First-principles data

crystal	system	theory	remark	result
CuCl + BH3 → CuH + BH2Cl (gas-phase ligand exchange)	-	PBE0-D3(BJ)//ωB97X-D3(BJ)	not checked against measurements	H(products) − H(reactants) at 298 K 15.2 kJ/mol
gas-phase reaction Nb(NtBu)(NEt2)3 + SiH4 → Nb(NtBu)H(NEt2)2 + SiH3(NEt2)	-	PBE0-D3(BJ)	not checked against measurements	molar enthalpy of reaction, Δ_rH_m, at 298 K 50.4 kJ/mol; reaction entropy at 298 K and 1 bar 49 J/(mol K)
gas-phase reaction Al(iPr-amd)(CH3)2 → Al(CH3CH(CH3)NC(CH3)NCHCH3)(CH3)2 + CH3	iPr-amd: N,N'-diisopropylacetamidinate	CCSD(T)//PBE0-D3(BJ)	not checked against measurements	298 K enthalpy of reaction 326.4 kJ/mol
the gas-phase reaction Ru(EtCp)(dmpd) → Ru(dmpd) + EtCp	dmpd: 2,4-dimethylpentadienyl	optB88-vdW//PBE0-D3(BJ)	not checked against measurements	298 K enthalpy of reaction 485.8 kJ/mol
gas-phase reaction CH3CH(CH3)NCCHNC(CH3)CH3 → CH3C(CH3)NCHCN + CH3CHCH3	-	CCSD(T)//PBE0-D3(BJ)	not checked against measurements	298 K enthalpy of reaction 186.1 kJ/mol
Al(CH2)(CH3)2 + HCl abstraction channel of the gas-phase Cl + Al(CH3)3 reaction	-	PW6B95-D3(BJ)//ωB97X-D3(BJ)	-	H(products) − H(reactants) at 298 K -19.7 kJ/mol
the gas-phase reaction HfF4 + H2O → HfF3(OH) + HF	-	r²SCAN-D4//PBE0-D3(BJ)	not checked against measurements	molar enthalpy of reaction, Δ_rH_m, at 298 K 43.8 kJ/mol
homogeneous gas reaction Al(CH3)2Cl + SiH2 → Al(SiH2Cl)(CH3)2 (bond insertion)	-	CCSD(T)//ωB97X-D3(BJ)	-	H(products) − H(reactants) at 298 K -139.0 kJ/mol
gas-phase protolysis SiH3N(CH3)2 + CH3OH → SiH2(N(CH3)2)(OCH3) + H2	-	PW6B95-D3(BJ)//ωB97X-D3(BJ)	-	H(products) − H(reactants) at 298 K -103.0 kJ/mol
gas-phase reaction SiH3N(C(CH3)(NCH(CH3)2))(CH(CH3)2) → SiHN(C(CH3)(NCH(CH3)2))(CH(CH3)2) + H2	-	r²SCAN+rVV10//PBE0-D3(BJ)	not checked against measurements	298 K enthalpy of reaction 104.5 kJ/mol
gas-phase reaction cyclo[C(CH2CH3)(SiI3)CHCHCHCH] → cyclo[CHCHCHCHCI(CH2CH3)] + SiI2	-	PBE0-D3(BJ)	not checked against measurements	298 K enthalpy of reaction 284.5 kJ/mol; reaction entropy at 298 K and 1 bar 196 J/(mol K)
gas-phase reaction SiCl3(CH2CH2CH3) + SiH3NHSiH3 → SiCl2(N(SiH3)2)(CH2CH2CH3) + HCl	second reactant: a molecular model of an imide bridge; surface modeled: silicon nitride	ωB97M-V//ωB97X-D3(BJ)	not checked against measurements	H(products) − H(reactants) at 298 K 12.4 kJ/mol; molar Gibbs energy change on reaction at 100 °C and a pressure of 1 bar 31.4 kJ/mol; molar Gibbs energy change on reaction at 200 °C and a pressure of 1 bar 35.9 kJ/mol; molar Gibbs energy change on reaction at 300 °C and a pressure of 1 bar 40.3 kJ/mol; molar Gibbs energy change on reaction at 400 °C and a pressure of 1 bar 44.5 kJ/mol
reaction TiBr4(g) + SiH2Cl2(g) → Ti(SiHCl2)Br3(g) + HBr(g)	-	PW6B95-D3(BJ)//ωB97X-D3(BJ)	not checked against measurements	H(products) − H(reactants) at 298 K 153.6 kJ/mol
gas-phase reaction Ta(iBu)F4 → TaHF4 + Me2C=CH2	-	CCSD(T)//PBE0-D3(BJ)	not checked against measurements	molar enthalpy of reaction, Δ_rH_m, at 298 K 123.5 kJ/mol
gas-phase reaction SiBr2I2 → SiBr2 + I2	-	rev-vdW-DF2//PBE0-D3(BJ)	not checked against measurements	298 K enthalpy of reaction 244.5 kJ/mol
the gas-phase protolysis Al(CH3CH(CH3)O)(CH3)2 + HCOOH → Al(CH3CH(CH3)O)(HCOO)(CH3) + CH4	-	PW6B95-D3(BJ)//ωB97X-D3(BJ)	-	H(products) − H(reactants) at 298 K -206.9 kJ/mol